crystal; symmetry; case; functional; remark; result
Y2AuO2; I4/mmm; -; optB88-vdW; -; electronic DOS in a window of about ±0.2 eV centered on the Fermi energy 0.201 states/eV per atom
Be2Hg2ZnS5; I-4m2; -3.6% uniaxial strain along [110]; DD-PBE0; -; calculated energy band gap 1.96 eV
AsTaO4; Cmc21; -; GGA-PBEsol; -; formation energy per atom -2.12 eV atom⁻¹
BiSbOS2; P4/nmm; -; r²SCAN+rVV10; -; calculated energy band gap 0.38 eV
Cd2MgZn3S2Se4; P1; -; HSE06; -; formation energy per atom -0.94 eV atom⁻¹
MgYAu2Hg2; P-3m1; using the MgYAu2Zn2 cell parameters; HSE12s; without LO-TO splitting; top zone-centre optical mode 238 cm⁻¹
Li3ScAs2; P-3m1; -; PET-OMat-S (machine-learned potential); -; "GH 43.97 GPa; Young's modulus (Voigt–Reuss–Hill average) 104.6 GPa; elastic stiffness c11 124.3 GPa; elastic stiffness c12 29.57 GPa; elastic stiffness c13 23.94 GPa; elastic stiffness c33 103.8 GPa"
AlBN2; P3m1; biaxial ε∥ = +1%, (0001) plane; HSEsol; -; calculated energy band gap 5.58 eV
cubic antiperovskite Sr3SnO; -; biaxial ε∥ = +1.2%, (001) plane; N12; without LO-TO splitting; top zone-centre optical mode 264 cm⁻¹
Cu2In3; P-3m1; -; WC; -; atomic volume 19.1 Å³ per atom
IrCu4Al5; P4/m; -; HSE06; -; calculated energy band gap 0.00 eV
ZnGa2GeN4; I-42m; biaxial ε∥ = +1.5%, (001) plane; r²SCAN; -; "length of lattice vector a 4.599 Å; unit-cell edge length c 8.730 Å; ρ_calc 5.998 g/cm3; mean NN distance 1.916 Å; minimum distance from N to its nearest neighbors 1.872 Å; longest N–neighbour distance in the first coordination sphere 2.049 Å"
ordered YSb0.25As0.75; Pm-3m; -; HSE06; doubtful: it includes the strain energy of another functional's geometry; formation energy referenced to the Fm-3m phases of YSb and YAs 47.67 meV per atom
MgHfO3; R3c; -; HSE06; -; calculated energy band gap 6.92 eV
CsCl3; R-3m; -; RPA@r²SCAN; -; formation energy per atom -1.20 eV atom⁻¹
ordered Sr2AsCl0.5Br0.5; P2/m; biaxial ε∥ = +2%, (100) plane; PET-MAD-S 1.6 (machine-learned potential); -; atomic volume 33.1 Å³ per atom